Calculated properties

Formula; Symmetry; Case; Theory; Remark; Result; experiment
ordered Ba0.5Sr0.5F2; P4/nmm, No. 129; +0.5% biaxial strain parallel to (001); PBEsol; -; static dielectric constant 8.0; -
rock salt SrS; -; +2% [001] uniaxial strain; PET-MAD-S 1.6 (machine-learned potential); without LO-TO splitting; highest zone-center phonon 194 cm-1; unstrained SrS (Fm-3m): zone-centre TO phonon = 185 cm⁻¹